First-principles data

formula  case  theory  remark  kinetic isotope effect on the forward rate, hydrogen over deuterium (at 125 °C)  kinetic isotope effect on the forward rate, hydrogen over deuterium (at 400 °C)
an O vacancy near the interface of amorphous Al2O3 on amorphous InGa3Zn2O8  0.3 Å into the amorphous InGa3Zn2O8 from interface 1, total charge 0, reaction: the O vacancy + H2 → 2 H on its cations  r2SCAN + harmonic transition-state theory  one path at one site in one model; only H's modes are counted; no tunnelling; not checked against measurements  3.3  2.5